Tersoff (force field) run on SiGe in R-3m, +2% uniaxial strain along [11-20] finished: strain energy Es = 3.765 meV atom⁻¹, applied uniaxial stress (σ > 0 for tension) = 2.848 GPa
revPBE run on fcc Cu finished: density of states N(E) averaged over approximately EF ± 0.2 eV = 0.309 states/eV per atom, average Fermi velocity = 10.84 10⁵ m/s, Voigt–Reuss–Hill shear modulus = 47.54 GPa, Young's modulus E in the Hill approximation = 126.8 GPa, elastic stiffness constant C11 = 159.8 GPa, elastic stiffness constant C12 = 110.3 GPa [lab value: shear modulus 48.3 GPa (293 K, isotropic aggregate), Young's modulus 129.8 GPa (isotropic), C11 170 GPa (fcc, single crystal, 298 K), C12 121 GPa (fcc, single crystal)]
HSE06 run on CdZnTe₂ in P3m1 finished: calculated bandgap energy = 1.47 eV
PBEsol run on La4TiCAs4 in P-6m2, at 4 GPa finished: lattice parameter a = 9.117 Å, cell parameter along the c axis = 4.048 Å, crystal density = 5.215 g/cc, average nearest-neighbour interatomic distance = 2.442 Å, minimum first-shell distance around La = 2.461 Å, longest La bond length in the first coordination shell = 2.804 Å